First-principles data

O1 Zn1, Co replacing Zn (Co_Zn) | DFT-r2SCAN | Co–O nearest-neighbour bond length for charge +1: 1.88 Å | off-center displacement of Co (charge state +1): 0.02 Å | Co–O nearest-neighbour bond length for charge 0: 1.97 Å | off-center displacement of Co (charge state 0): 0.00 Å
polar orthorhombic ZrO2, Co interstitial (Co_i) | DD-RSH-CAM | Co–O nearest-neighbour bond length for charge +4: 1.82 Å | Co–O nearest-neighbour bond length for charge +3: 1.89 Å | Co–O nearest-neighbour bond length for charge +2: 1.92 Å | Co–O nearest-neighbour bond length for charge +1: 1.99 Å | Co–O nearest-neighbour bond length for charge 0: 1.96 Å | Co–O nearest-neighbour bond length for charge -1: 1.94 Å
alpha-SnO (space group P4/nmm), Co replacing Sn (Co_Sn) | DD-RSH-CAM | Co–O nearest-neighbour bond length for charge 0: 2.02 Å | off-center displacement of Co (charge state 0): 0.53 Å
tetragonal PbTiO3 (space group P4mm), Co replacing Ti (Co_Ti) | DFT-r2SCAN | Co–O nearest-neighbour bond length for charge 0: 1.74 Å | off-center displacement of Co (charge state 0): 0.03 Å | Co–O nearest-neighbour bond length for charge -2: 1.95 Å | off-center displacement of Co (charge state -2): 0.09 Å
bixbyite In2O3, Co interstitial (Co_i) | DD-RSH-CAM (remark: this charge state isn't settled) | Co–O nearest-neighbour bond length for charge +3: 1.89 Å | Co–O nearest-neighbour bond length for charge +2: 2.12 Å
rutile TiO2, Co interstitial (Co_i) | DFT-HSE06 | Co–O nearest-neighbour bond length for charge +4: 1.77 Å | Co–O nearest-neighbour bond length for charge +3: 1.83 Å | Co–O nearest-neighbour bond length for charge +2: 1.89 Å | Co–O nearest-neighbour bond length for charge +1: 1.94 Å
MgAl2O4 spinel (space group Fd-3m), Co on Mg's site | DD-RSH-CAM | Co–O nearest-neighbour bond length for charge +3: 1.78 Å | off-center displacement of Co (charge state +3): 0.00 Å | Co–O nearest-neighbour bond length for charge +1: 1.86 Å | off-center displacement of Co (charge state +1): 0.00 Å | Co–O nearest-neighbour bond length for charge 0: 1.97 Å | off-center displacement of Co (charge state 0): 0.00 Å